Computed values

| Formula | Case | Method | Remark | Result |
|---|---|---|---|---|
| polar orthorhombic (Pca21) Hf0.5Zr0.5O2 with Ca on 3.12% of the cation sites and W on 3.12% of the cation sites | stress-free, one quasi-random Hf15Zr15CaWO64 cell, uniform polarization reversal with oxygen crossing the cation planes, through Pbcm | LDA | not checked against measurements | ferroelectric switching barrier 144.4 meV per formula unit; end-point energy difference of the switching path (final minus initial) at fixed dopant arrangement 1.0 meV per formula unit; half the switched polarization along c 67.1 μC/cm2 |
| wurtzite-phase Al0.67Sc0.33N in which phosphorus occupies 4.17% of the anion positions | zero external stress, single Al32Sc16P2N46 SQS cell, concerted ferroelectric switching via layered hexagonal geometry | HSE06 on r²SCAN+rVV10 geometries | not checked against measurements | ferroelectric switching barrier 152.4 meV per formula unit |
| polar Pca2₁ phase of HfO2 with 6.25 cat.% Y and compensating vacancies on 1.56% of O sites | uniform cation-plane-crossing switching path through Pbcm (oxygen crosses), (111) film, ε_biax = -2%, one quasirandom Hf30Y2O63 cell | HSE06 on r²SCAN+rVV10 geometries | not checked against measurements | ferroelectric switching barrier 177.3 meV per formula unit |
| (Be, Zr)-codoped w-AlN with Be on 8.33% and Zr on 8.33% of cation sites | zero stress, single Al40Be4Zr4N48 SQS, lowest-energy unconstrained switching path found, 48 f.u. reversed | r²SCAN+rVV10 | not checked against measurements | ferroelectric switching barrier 75.2 meV per formula unit |